{"formula": "BaUON2", "sg": "P4/mmm", "xc": "r2SCAN", "hole effective mass m_h* in the (001) plane [m₀]": 0.25, "c-axis hole mass m_h,c [m₀]": 29}
{"formula": "PdAgIO6", "sg": "P-31c, No. 163", "xc": "r2SCAN", "hole effective mass m_h* in the (001) plane [m₀]": 2.1, "c-axis hole mass m_h,c [m₀]": 1.2}
{"formula": "IrCoCa2O6", "sg": "P-1, No. 2", "xc": "r2SCAN+U", "hole effective mass at 22 degrees from the crystallographic a direction [m₀]": 2.2, "effective mass of holes in a direction inclined at 22° to [011] [m₀]": 3.8, "effective mass of holes in a direction inclined at 2° to [01−1] [m₀]": 33}
{"formula": "AuMgF5", "sg": "P-1, No. 2", "xc": "r2SCAN", "effective mass of holes in a direction inclined at 10° to [01−1] [m₀]": 1.7, "effective mass of holes in a direction inclined at 12° to [1−1−1] [m₀]": 4.9, "effective mass of holes in a direction inclined at 25° to [110] [m₀]": 26}
{"formula": "UPbO4", "sg": "Pbcm, No. 57", "xc": "r2SCAN", "effective mass of holes in the b direction [m₀]": 0.82, "hole effective mass along the a axis [m₀]": 0.88, "c-axis hole mass m_h,c [m₀]": 1.3}
{"formula": "Pb2P2Se6", "sg": "P2_1/c, No. 14", "xc": "r2SCAN+rVV10", "effective mass of holes in a direction inclined at 7° to [10−1] [m₀]": 0.95, "m_h* (27° from a*) [m₀]": 2.3, "effective mass of holes in the b direction [m₀]": 2.4}
{"formula": "HgAcIO6", "sg": "P312, No. 149", "xc": "r2SCAN", "hole effective mass m_h* in the (001) plane [m₀]": 5.1, "c-axis hole mass m_h,c [m₀]": 8.0}
{"formula": "Ag2SiSe3", "sg": "Cmc2_1, No. 36", "xc": "r2SCAN+rVV10", "hole effective mass along the a axis [m₀]": 0.39, "c-axis hole mass m_h,c [m₀]": 1.5, "effective mass of holes in the b direction [m₀]": 2.7}